Relaxed structures from a DFT study of interstitial H near the interface of Si3N4 on Si(111)

They can include metastable forms and reference structures, such as a clean host or a free molecule. Learned potentials proposed many of the starting structures, and made any amorphous part.

A periodic cell (H26N83Si172, net moment 1 μB), relaxed in r2SCAN:
281
Lattice="11.5491 0 0 0 13.3358 0 -0.9832 0.6514 26.3475" pbc="T T T"
Si 1.605 3.416 0.546
Si 7.415 6.526 0.467
Si 11.134 6.706 0.499
Si 3.608 6.924 0.58
Si 5.272 3.612 0.724
Si 1.793 10.182 0.672
Si 5.689 10.213 0.719
Si 3.506 0.206 0.8
Si 11.249 0.305 0.788
Si 9.325 10.249 0.937
Si 9.349 3.401 1.049
Si 7.523 0.214 1.157
Si 1.634 5.71 1.21
Si 11.321 9.012 1.294
Si 7.479 8.866 1.395
Si 5.44 5.772 1.541
Si 3.693 9.103 1.462
Si 1.602 12.393 1.516
Si 5.495 12.423 1.534
Si 3.487 2.399 1.599
Si 7.26 2.496 1.629
Si 9.313 5.685 1.605
Si 11.329 2.415 1.755
Si 9.445 12.423 1.826
Si 1.671 5.702 3.687
Si 11.328 9.025 3.737
Si 7.453 8.991 3.799
Si 3.642 9.06 3.821
Si 3.561 2.402 3.938
Si 9.354 5.724 3.944
Si 5.514 5.759 3.902
Si 1.642 12.401 3.884
Si 5.499 12.422 3.883
Si 7.388 2.431 3.963
Si 11.311 2.39 4.059
Si 9.429 12.397 4.103
Si 1.699 7.914 4.54
Si 3.572 4.633 4.641
Si 9.404 7.961 4.624
Si 3.589 11.277 4.607
Si 7.427 11.252 4.604
Si 5.491 1.292 4.715
Si 7.421 4.635 4.72
Si 11.32 4.639 4.662
Si 5.531 7.964 4.678
Si 11.341 11.217 4.694
Si 1.68 1.26 4.757
Si 9.334 1.311 4.758
Si 1.701 7.915 6.932
Si -0.249 4.615 7.025
Si 3.597 4.607 7.024
Si 9.385 7.946 6.988
Si 5.524 7.961 7.03
Si -0.224 11.274 7.031
Si 3.605 11.279 6.953
Si 7.42 11.281 6.979
Si 1.687 1.274 7.099
Si 5.52 1.291 7.064
Si 9.344 1.287 7.104
Si 7.449 4.623 7.061
Si 1.703 10.147 7.712
Si 9.361 10.177 7.711
Si 1.664 3.514 7.845
Si -0.227 6.833 7.755
Si 3.612 6.814 7.795
Si 7.444 6.846 7.79
Si 5.508 10.188 7.798
Si -0.255 13.514 7.84
Si 3.621 13.47 7.798
Si 5.539 3.515 7.857
Si 9.366 3.503 7.862
Si 7.413 13.49 7.867
Si 1.7 10.177 10.035
Si 9.36 10.176 10.033
Si -0.224 6.817 10.101
Si 7.424 6.83 10.137
Si 3.641 13.459 10.13
Si 1.658 3.518 10.219
Si 5.579 3.508 10.242
Si 9.354 3.476 10.238
Si 3.635 6.787 10.16
Si 5.506 10.188 10.161
Si -0.247 13.546 10.209
Si 7.408 13.482 10.26
Si -0.241 9.075 10.709
Si 3.622 2.355 10.821
Si 3.568 9.023 10.831
Si 7.455 9.063 10.835
Si 9.363 5.737 10.859
Si 1.702 12.39 10.869
Si 9.381 12.363 10.878
Si 1.694 5.754 10.995
Si -0.267 2.438 11.103
Si 5.554 5.722 11.094
Si 5.483 12.358 11.112
Si 7.455 2.347 11.16
Si -0.267 9.076 12.997
Si 3.612 2.343 13.116
Si 3.485 9.045 13.144
Si 9.358 5.804 13.177
Si 7.406 9.079 13.154
Si 9.389 12.338 13.199
Si 1.68 12.445 13.205
Si 1.784 5.805 13.383
Si -0.287 2.563 13.53
Si 5.586 5.736 13.535
Si 7.477 2.307 13.638
Si 5.412 12.312 13.552
Si 9.371 8.044 13.868
Si -0.191 11.248 13.881
Si 1.67 1.358 14.013
Si 5.441 8.09 13.996
Si 7.461 11.242 14.024
Si 3.64 4.472 14.073
Si 1.539 8.058 14.069
Si -0.244 5.028 14.172
Si 3.396 11.122 14.169
Si 9.544 1.063 14.279
Si 5.32 1.207 14.328
Si 7.619 4.669 14.315
H 7.648 11.039 15.497
N 9.681 8.222 15.594
N 5.393 8.693 15.625
N 0.156 11.215 15.629
N 1.945 1.446 15.73
N 3.517 3.87 15.682
H 7.091 2.162 15.783
N -0.54 5.872 15.795
N 1.047 8.426 15.802
N 3.008 10.456 15.82
N 9.861 13.578 15.849
N 8.044 4.862 16.026
H 9.378 9.121 15.958
N 4.773 1.224 16.069
H 6.148 8.349 16.215
Si 3.334 2.232 16.302
Si -0.418 7.613 16.3
Si 1.338 10.103 16.321
H 1.551 0.744 16.36
H -0.388 3.145 16.535
Si 9.689 5.031 16.574
Si 4.31 9.571 16.622
N 10.191 3.379 16.72
Si -0.571 12.395 16.652
N 7.136 2.278 16.797
Si 7.066 3.975 17.239
Si 8.776 13.346 17.18
Si 3.997 4.394 17.264
N 7.051 13.021 17.271
Si 5.943 1.159 17.365
N 5.595 4.641 17.521
H 3.222 7.636 17.5
H 8.167 7.83 17.531
H 3.522 12.428 17.586
H 1.958 5.439 17.657
N 5.226 10.569 17.68
N 9.685 11.908 17.667
N 0.66 13.047 17.737
N 3.664 8.505 17.791
N 3.247 2.864 17.888
N 2.898 5.52 18.029
N 10.844 8.15 18.05
N 1.004 10.397 18.029
Si 6.616 11.51 18.035
N 9.607 5.799 18.124
H 0.342 0.571 18.178
Si 9.587 2.731 18.172
N 9.383 1.058 18.402
Si 9.279 7.422 18.381
N 7.857 10.37 18.534
N 3.229 12.162 18.522
N 8.147 3.634 18.616
H 10.335 5.462 18.747
Si 1.563 11.93 18.717
H 0.222 3.456 18.925
N 5.138 1.434 19.02
Si 0.089 9.337 19.038
Si 9.255 11.22 19.139
Si 4.46 11.146 19.177
N -0.603 2.978 19.258
Si 4.437 8.369 19.297
Si 3.762 2.554 19.446
N 6.131 8.118 19.375
N 5.89 12.068 19.488
H 7.365 1.128 19.575
Si 3.06 5.57 19.732
Si 7.352 9.256 19.675
Si 8.722 0.688 19.925
H 1.759 1.46 19.973
N 8.483 7.771 19.984
N 10.351 10.159 20.011
Si 7.763 4.192 20.144
N 3.701 7.11 20.141
Si 5.573 13.58 20.177
N 4.041 4.157 20.276
N 6.583 5.423 20.276
N 4.128 9.803 20.268
N 8.612 12.349 20.312
N 1.184 8.997 20.36
N 2.456 1.971 20.509
N 1.495 6.115 20.516
Si 6.835 7.017 20.469
N 1.521 11.967 20.459
Si 10.414 3.245 20.805
Si 2.199 7.684 20.825
H 9.092 7.878 20.802
N 9.26 4.535 20.928
N 9.222 1.875 21.123
N 6.767 3.248 21.218
Si 5.489 4.421 21.219
N 7.217 9.935 21.215
N 4.379 12.959 21.291
Si 1.366 10.483 21.378
N 6.578 0.661 21.569
Si 2.785 12.487 21.65
Si 7.755 11.551 21.713
N 0.248 3.93 21.751
Si 10.221 10.098 21.788
Si 7.612 1.975 21.948
Si 0.631 5.58 21.873
Si 3.777 9.621 22.041
N 6.564 7.346 22.149
Si 2.118 1.93 22.223
N 2.736 8.22 22.381
N 2.75 10.908 22.351
Si 9.397 5.041 22.514
Si 6.624 8.971 22.55
N 0.157 10.428 22.525
N 10.691 6.169 22.583
N 9.134 11.17 22.601
Si 5.508 13.142 22.587
H 9.896 2.717 22.778
N 9.613 8.691 22.758
N 2.429 13.653 22.804
N 5.181 4.998 22.864
N 6.544 11.889 23.009
H 2.586 5.442 23.063
N 5.094 9.536 23.062
N 0.645 1.982 23.207
N 3.364 2.682 23.244
N 1.663 5.829 23.265
N 9.944 3.51 23.44
N 8.052 5.467 23.356
Si 6.458 6.11 23.401
Si 0.19 3.593 23.509
N 7.838 1.908 23.65
Si 10.469 7.48 23.681
Si 1.971 7.513 23.779
Si 8.916 9.927 23.797
Si 4.403 3.859 24.006
N 4.985 13.908 24.037
Si 3.312 1.072 24.062
N 0.43 8.19 24.125
N 7.3 9.534 24.083
Si 5.952 10.649 24.074
Si 0.21 9.938 24.186
Si 6.377 1.544 24.557
Si 9.08 2.617 24.727
Si 0.594 1.746 24.927
N 5.629 3.003 24.855
N 10.188 10.155 24.902
Si 8.343 5.715 25.049
H 3.91 7.898 24.968
H 2.068 11.139 24.993
N 9.672 6.885 25.15
N 0.612 3.534 25.191
H 6.289 3.678 25.238
N 6.719 6.457 25.155
N 2.955 7.619 25.172
H 4.956 12.252 25.22
H 3.339 5.542 25.327
N 1.149 10.821 25.275
N 2.167 1.032 25.404
N 10.362 1.465 25.389
N 3.865 4.678 25.395
H 10.149 11.061 25.352
N 5.053 11.247 25.369
N 8.559 4.041 25.633
H 7.724 13.388 25.611
H 8.156 11.294 25.842
N 7.162 0.857 25.869

A periodic cell (H26N83Si172, charge -1), relaxed in r2SCAN:
281
Lattice="11.5491 0 0 0 13.3358 0 -0.9832 0.6514 26.3475" pbc="T T T"
Si 1.635 3.386 0.501
Si 7.433 6.493 0.452
Si 11.151 6.676 0.469
Si 3.622 6.897 0.554
Si 11.261 0.299 0.747
Si 5.309 3.573 0.692
Si 1.802 10.159 0.651
Si 5.699 10.199 0.721
Si 3.509 0.18 0.783
Si 9.333 10.231 0.939
Si 9.348 3.375 0.983
Si 7.487 0.15 1.21
Si 1.65 5.682 1.187
Si 11.327 8.99 1.258
Si 7.486 8.844 1.391
Si 3.7 9.076 1.448
Si 5.45 5.739 1.518
Si 1.596 12.374 1.5
Si 3.506 2.38 1.579
Si 7.275 2.455 1.606
Si 9.33 5.653 1.594
Si 5.46 12.386 1.585
Si 11.334 2.409 1.714
Si 9.459 12.412 1.825
Si 1.678 5.686 3.669
Si 11.334 9.009 3.719
Si 3.645 9.043 3.811
Si 7.457 8.977 3.793
Si 3.568 2.385 3.921
Si 7.392 2.414 3.944
Si 5.517 5.739 3.882
Si 9.357 5.709 3.929
Si 1.644 12.384 3.87
Si 5.485 12.397 3.917
Si 11.31 2.38 4.023
Si 9.442 12.381 4.101
Si 1.699 7.9 4.538
Si 3.572 4.616 4.638
Si 9.406 7.945 4.623
Si 7.431 11.241 4.612
Si 3.575 11.255 4.629
Si 1.676 1.252 4.744
Si 5.492 1.282 4.721
Si 7.422 4.62 4.715
Si 11.322 4.626 4.655
Si 5.532 7.946 4.675
Si 11.346 11.2 4.7
Si 9.337 1.3 4.753
Si 1.699 7.907 6.932
Si -0.251 4.608 7.019
Si 3.592 4.6 7.024
Si 9.384 7.939 6.986
Si 5.52 7.951 7.028
Si -0.224 11.265 7.036
Si 3.594 11.266 6.968
Si 7.419 11.272 6.983
Si 1.683 1.269 7.089
Si 5.518 1.286 7.067
Si 9.342 1.282 7.099
Si 7.446 4.615 7.057
Si 1.695 10.136 7.733
Si 9.358 10.171 7.722
Si -0.231 6.826 7.761
Si 3.607 6.808 7.806
Si 7.44 6.84 7.796
Si 5.503 10.179 7.807
Si -0.259 13.51 7.847
Si 3.613 13.465 7.803
Si 1.656 3.509 7.851
Si 5.534 3.512 7.867
Si 9.362 3.498 7.867
Si 7.411 13.485 7.872
Si 9.354 10.178 10.043
Si -0.229 6.819 10.107
Si 7.418 6.829 10.144
Si 1.694 10.175 10.052
Si 3.633 13.461 10.135
Si 1.645 3.519 10.227
Si 9.348 3.478 10.243
Si 3.628 6.785 10.174
Si 5.5 10.185 10.169
Si -0.254 13.55 10.216
Si 5.57 3.512 10.252
Si 7.403 13.483 10.264
Si -0.249 9.077 10.724
Si 3.61 2.358 10.83
Si 3.563 9.022 10.85
Si 7.448 9.064 10.847
Si 9.36 5.74 10.871
Si 1.694 12.393 10.88
Si 9.374 12.366 10.893
Si 1.682 5.755 11.014
Si -0.279 2.442 11.122
Si 5.548 5.726 11.115
Si 5.476 12.36 11.12
Si 7.447 2.348 11.168
Si -0.275 9.09 13.01
Si 3.596 2.355 13.123
Si 9.356 5.816 13.186
Si 3.48 9.054 13.162
Si 7.4 9.088 13.164
Si 9.383 12.355 13.215
Si 1.671 12.457 13.214
Si 1.77 5.817 13.403
Si 7.465 2.312 13.641
Si -0.303 2.582 13.555
Si 5.587 5.744 13.559
Si 5.404 12.324 13.559
Si 9.367 8.056 13.879
Si -0.199 11.263 13.897
Si 1.654 1.37 14.024
Si 5.436 8.103 14.019
Si 7.453 11.254 14.029
Si 3.632 4.483 14.081
Si 1.531 8.075 14.084
Si -0.258 5.049 14.211
Si 3.389 11.134 14.18
Si 9.533 1.077 14.306
Si 5.303 1.219 14.334
Si 7.63 4.668 14.322
H 7.641 11.044 15.497
N 9.683 8.238 15.594
N 5.397 8.728 15.635
N 0.152 11.24 15.634
N 1.935 1.452 15.733
N 3.502 3.877 15.678
H 7.054 2.143 15.766
N -0.552 5.889 15.82
N 1.041 8.448 15.803
N 3.005 10.475 15.82
N 9.849 13.597 15.863
N 8.077 4.833 16.01
H 9.358 9.123 15.973
N 4.757 1.232 16.058
H 6.153 8.39 16.228
Si 3.321 2.243 16.31
Si -0.421 7.634 16.322
Si 1.335 10.127 16.334
H 1.524 0.768 16.374
H -0.319 3.194 16.639
Si 9.703 5.023 16.636
Si 4.31 9.602 16.644
Si -0.579 12.414 16.673
N 7.124 2.262 16.776
N 10.245 3.385 16.783
Si 7.079 3.957 17.221
N 7.038 13.019 17.248
Si 8.759 13.365 17.202
Si 3.997 4.406 17.265
Si 5.927 1.157 17.37
N 5.606 4.639 17.466
H 3.227 7.654 17.507
H 8.207 7.917 17.542
H 1.965 5.46 17.628
H 3.536 12.457 17.593
N 5.226 10.596 17.693
N 9.675 11.918 17.67
N 0.656 13.074 17.74
N 3.658 8.53 17.794
N 3.235 2.882 17.884
N 2.903 5.552 18.002
N 10.848 8.182 18.043
N 1.001 10.425 18.029
Si 6.62 11.525 18.049
N 9.588 5.833 18.15
H 0.337 0.588 18.201
Si 9.62 2.716 18.23
N 9.341 1.055 18.436
Si 9.284 7.453 18.407
N 7.859 10.379 18.538
N 3.232 12.177 18.519
N 8.169 3.644 18.572
Si 1.569 11.96 18.723
N 5.114 1.427 18.992
H 9.857 5.331 18.991
Si 0.095 9.358 19.044
H 0.109 3.598 19.052
Si 4.473 11.192 19.204
Si 9.251 11.233 19.151
N -0.586 2.917 19.334
Si 4.436 8.396 19.303
Si 3.758 2.552 19.442
N 6.131 8.134 19.364
H 7.297 1.034 19.524
N 5.91 12.101 19.494
Si 3.039 5.594 19.717
Si 7.348 9.271 19.685
H 1.606 1.855 19.931
Si 8.669 0.693 19.977
N 8.481 7.787 19.997
N 10.353 10.169 20.01
Si 7.737 4.152 20.114
N 3.69 7.133 20.128
N 4.015 4.188 20.233
Si 5.665 13.645 20.192
N 6.599 5.434 20.263
N 4.138 9.829 20.273
N 8.612 12.344 20.327
N 1.192 9.02 20.355
N 2.448 1.951 20.495
N 1.492 6.127 20.508
Si 6.827 7.026 20.462
N 1.526 11.982 20.454
Si 2.19 7.693 20.824
H 9.081 7.873 20.826
Si 10.382 3.179 20.907
N 9.266 4.535 20.855
N 6.615 3.141 20.984
N 9.191 1.859 21.124
Si 5.482 4.404 21.15
N 7.207 9.951 21.222
N 4.415 12.994 21.27
Si 1.373 10.507 21.381
N 6.639 0.708 21.613
Si 2.816 12.52 21.62
N 0.31 3.896 21.734
Si 7.755 11.572 21.73
Si 10.221 10.096 21.789
Si 0.611 5.562 21.861
Si 3.772 9.641 22.043
Si 7.665 2.174 22.058
N 6.496 7.368 22.127
Si 2.114 1.936 22.212
N 2.759 10.938 22.34
N 2.73 8.242 22.377
Si 9.349 4.92 22.509
N 10.663 6.149 22.505
Si 6.602 8.982 22.544
N 0.16 10.424 22.525
H 8.079 3.543 22.556
N 9.134 11.16 22.611
Si 5.544 13.168 22.573
N 9.612 8.685 22.749
N 5.23 4.956 22.836
N 2.444 13.656 22.788
N 6.543 11.887 23.017
H 2.578 5.428 23.054
N 5.079 9.55 23.078
N 0.658 1.951 23.202
N 3.39 2.664 23.237
N 1.665 5.841 23.246
N 8.092 5.644 23.321
Si 6.461 6.12 23.371
Si 0.144 3.556 23.483
N 10.009 3.635 23.49
Si 10.462 7.426 23.622
N 7.906 1.678 23.755
Si 1.964 7.501 23.757
Si 8.912 9.905 23.79
Si 3.339 1.054 24.036
Si 4.469 3.811 23.975
N 4.988 13.871 24.041
N 0.415 8.165 24.111
N 7.292 9.527 24.086
Si 5.951 10.657 24.076
Si 0.197 9.904 24.174
Si 6.418 1.446 24.59
Si 9.157 2.622 24.593
N 5.703 2.951 24.821
Si 0.639 1.73 24.907
H 3.902 7.913 24.943
N 10.182 10.143 24.912
Si 8.36 5.712 25
H 2.045 11.146 24.955
H 6.406 3.62 25.138
N 9.69 6.874 25.146
N 0.696 3.497 25.178
N 6.72 6.444 25.162
N 2.956 7.609 25.157
H 4.954 12.251 25.223
H 3.365 5.476 25.295
N 1.152 10.783 25.265
H 10.152 11.085 25.287
N 2.202 0.988 25.395
N 10.419 1.462 25.383
N 3.93 4.638 25.372
N 5.066 11.247 25.391
N 8.519 4.027 25.583
H 7.658 13.254 25.682
N 7.017 0.658 25.933
H 8.16 11.273 25.852

A periodic cell (H26N83Si172, charge -1), relaxed in r2SCAN:
281
Lattice="11.5491 0 0 0 13.3358 0 -0.9832 0.6514 26.3475" pbc="T T T"
Si 7.509 6.486 0.418
Si 11.214 6.678 0.454
Si 1.677 3.377 0.631
Si 3.699 6.997 0.597
Si 1.801 10.219 0.645
Si 5.734 10.22 0.715
Si 3.566 0.173 0.793
Si 11.241 0.321 0.781
Si 5.339 3.607 0.755
Si 9.347 10.24 0.931
Si 9.392 3.388 0.982
Si 7.536 0.186 1.13
Si 1.724 5.712 1.189
Si 11.348 9.007 1.24
Si 7.51 8.844 1.377
Si 5.515 5.784 1.524
Si 3.708 9.155 1.482
Si 1.617 12.418 1.517
Si 3.564 2.368 1.633
Si 7.315 2.476 1.605
Si 9.389 5.665 1.58
Si 5.526 12.406 1.572
Si 11.346 2.419 1.774
Si 9.46 12.419 1.822
Si 1.714 5.716 3.669
Si 11.352 9.028 3.705
Si 7.473 8.991 3.784
Si 3.656 9.091 3.834
Si 7.419 2.429 3.946
Si 9.388 5.725 3.917
Si 5.553 5.772 3.887
Si 1.656 12.414 3.883
Si 5.52 12.42 3.908
Si 3.602 2.393 3.958
Si 11.319 2.396 4.068
Si 9.443 12.4 4.098
Si 1.715 7.926 4.543
Si 3.605 4.638 4.635
Si 9.424 7.961 4.61
Si 3.596 11.299 4.636
Si 7.445 11.251 4.618
Si 5.525 1.295 4.735
Si 7.451 4.64 4.709
Si 11.35 4.652 4.657
Si 5.545 7.976 4.678
Si 11.353 11.219 4.689
Si 1.694 1.273 4.764
Si 9.347 1.312 4.775
Si 1.704 7.925 6.935
Si -0.241 4.625 7.019
Si 3.606 4.615 7.019
Si 9.391 7.949 6.973
Si 5.527 7.969 7.029
Si -0.222 11.277 7.027
Si 3.605 11.292 6.973
Si 7.425 11.283 6.987
Si 1.691 1.281 7.103
Si 5.533 1.295 7.076
Si 9.345 1.29 7.116
Si 7.458 4.627 7.052
Si 1.7 10.157 7.726
Si 9.363 10.177 7.714
Si 1.666 3.526 7.846
Si -0.228 6.84 7.761
Si 3.613 6.822 7.801
Si 7.447 6.852 7.787
Si 5.508 10.194 7.81
Si -0.252 13.519 7.848
Si 3.623 13.484 7.816
Si 5.544 3.523 7.862
Si 9.37 3.511 7.867
Si 7.416 13.492 7.887
Si 1.689 10.188 10.046
Si 9.348 10.176 10.032
Si -0.239 6.824 10.105
Si 7.415 6.834 10.134
Si 3.632 13.472 10.145
Si 1.642 3.527 10.217
Si 5.567 3.515 10.246
Si 9.341 3.485 10.24
Si 3.621 6.791 10.165
Si 5.496 10.193 10.169
Si -0.257 13.551 10.213
Si 7.397 13.488 10.274
Si -0.254 9.081 10.714
Si 3.603 2.371 10.831
Si 3.555 9.028 10.835
Si 7.441 9.065 10.843
Si 9.349 5.743 10.874
Si 1.692 12.403 10.886
Si 9.368 12.363 10.874
Si 1.674 5.761 11.004
Si -0.284 2.445 11.107
Si 5.543 5.729 11.096
Si 5.469 12.362 11.127
Si 7.44 2.356 11.174
Si -0.293 9.084 12.997
Si 3.572 2.366 13.124
Si 3.459 9.043 13.143
Si 9.329 5.809 13.193
Si 7.378 9.077 13.161
Si 9.367 12.341 13.188
Si 1.66 12.462 13.221
Si 1.743 5.81 13.389
Si -0.324 2.574 13.534
Si 5.568 5.737 13.531
Si 5.385 12.313 13.563
Si 7.442 2.312 13.652
Si 9.348 8.052 13.876
Si -0.213 11.256 13.873
Si 1.633 1.382 14.033
Si 5.409 8.08 13.995
Si 7.439 11.243 14.013
Si 3.611 4.5 14.078
Si 1.508 8.061 14.07
Si -0.282 5.026 14.198
Si 3.367 11.116 14.171
Si 9.506 1.069 14.262
Si 5.264 1.212 14.323
Si 7.594 4.676 14.346
H 7.644 11.017 15.477
N 9.668 8.223 15.59
N 5.327 8.626 15.634
N 0.131 11.218 15.61
N 1.887 1.516 15.745
N 3.487 3.932 15.688
H 6.896 2.279 15.766
N -0.582 5.855 15.813
N 1.015 8.418 15.79
N 2.967 10.434 15.798
N 9.816 13.548 15.801
N 4.691 1.235 16.035
N 8.007 4.878 16.047
H 9.34 9.101 15.982
Si 3.291 2.295 16.311
Si -0.442 7.598 16.311
H 6.017 8.201 16.251
Si 1.3 10.098 16.313
H 1.481 0.829 16.385
H -0.445 3.12 16.6
Si 9.655 5.002 16.613
Si 4.253 9.535 16.621
Si -0.614 12.389 16.637
N 10.116 3.337 16.687
N 6.997 2.338 16.778
N 6.96 12.983 17.143
Si 8.687 13.273 17.088
Si 5.859 1.164 17.343
Si 6.992 4.02 17.277
Si 3.954 4.467 17.288
N 5.551 4.769 17.509
H 8.203 7.775 17.524
H 3.459 12.424 17.525
H 3.172 7.608 17.552
N 5.161 10.551 17.645
N 9.622 11.859 17.603
N 0.588 13.063 17.721
H 1.898 5.402 17.788
N 3.61 8.493 17.802
N 3.241 2.933 17.882
N 10.843 8.118 18.044
N 0.96 10.401 18.006
Si 6.554 11.483 17.966
Si 9.474 2.667 18.134
N 2.852 5.567 18.092
H 0.262 0.574 18.186
N 9.598 5.75 18.171
N 9.166 1.001 18.316
Si 9.287 7.377 18.414
N 7.799 10.32 18.46
N 3.172 12.172 18.465
N 8.076 3.617 18.62
Si 1.511 11.947 18.694
H 10.147 5.301 18.896
N 5.044 1.434 18.975
H 0.028 3.408 19.036
Si 0.084 9.319 19.03
Si 4.411 11.181 19.148
Si 9.203 11.155 19.079
N 10.811 2.772 19.212
N 6.105 8.086 19.35
Si 4.416 8.395 19.302
H 7.1 0.856 19.372
N 5.852 12.075 19.402
Si 3.717 2.597 19.459
Si 7.312 9.232 19.633
Si 8.466 0.551 19.799
Si 3.078 5.602 19.806
N 8.469 7.765 19.979
N 10.319 10.123 19.964
H 1.852 1.37 20.099
Si 5.533 13.581 20.116
Si 7.812 4.137 20.201
N 3.713 7.156 20.18
N 4.112 9.85 20.243
N 4.073 4.193 20.288
N 6.656 5.4 20.321
N 8.527 12.248 20.251
N 1.177 9.014 20.352
N 1.468 11.996 20.422
N 2.446 2.082 20.517
Si 6.826 7.005 20.463
N 1.58 6.109 20.667
Si 10.229 2.765 20.812
H 9.057 7.886 20.813
Si 2.209 7.719 20.875
N 8.919 1.661 20.972
N 9.366 4.314 20.959
N 6.743 3.225 21.235
Si 5.513 4.416 21.243
N 7.158 9.905 21.174
N 4.345 12.875 21.203
Si 1.358 10.523 21.366
N 6.486 0.646 21.521
Si 2.722 12.592 21.615
H -0.322 2.209 21.657
Si 10.225 10.053 21.744
Si 7.729 11.492 21.676
Si 7.53 1.912 21.942
Si 3.767 9.747 22.011
N 6.543 7.346 22.138
Si 0.977 5.547 22.159
Si 2.018 2.285 22.273
N 1.108 3.906 22.263
N 2.717 11.013 22.338
N 2.74 8.383 22.377
Si 9.584 4.931 22.511
Si 6.566 8.966 22.523
N 0.134 10.458 22.498
N 9.108 11.084 22.545
Si 5.451 13.105 22.526
N -0.647 6.082 22.584
N 9.667 8.618 22.725
N 2.44 13.813 22.689
N 5.258 4.987 22.901
N 5.073 9.599 23.047
N 6.553 11.895 22.97
N 3.412 2.732 23.332
N 8.186 5.507 23.262
N 0.635 1.85 23.38
H 2.84 5.696 23.382
Si 6.561 6.088 23.366
N 10.1 3.616 23.487
N 1.912 6.092 23.507
N 7.853 1.883 23.629
Si 10.594 7.422 23.637
Si 0.237 3.479 23.669
Si 8.916 9.841 23.742
Si 2.087 7.744 23.852
Si 3.309 1.102 23.982
N 7.29 9.505 24.048
N 4.982 13.891 23.98
Si 4.472 3.862 24.056
Si 5.981 10.669 24.054
N 0.471 8.275 24.155
Si 0.176 9.995 24.166
Si 6.387 1.502 24.535
Si 9.19 2.637 24.572
N 5.691 2.982 24.903
N 10.146 10.163 24.88
H 1.926 11.393 24.921
Si 0.634 1.644 25.027
Si 8.457 5.675 24.957
N 6.839 6.431 25.125
N 9.776 6.851 25.125
H 3.975 8.358 25.067
H 6.425 3.623 25.206
N 3.064 7.947 25.238
H 10.06 11.106 25.242
H 4.958 12.258 25.195
N 1.096 10.917 25.251
N 2.243 0.924 25.417
N 10.348 1.44 25.414
N 0.709 3.425 25.355
N 3.954 4.705 25.449
H 3.239 5.419 25.392
N 5.116 11.263 25.38
N 8.577 4.014 25.582
H 7.699 13.295 25.593
N 7.095 0.732 25.842
H 8.149 11.289 25.849
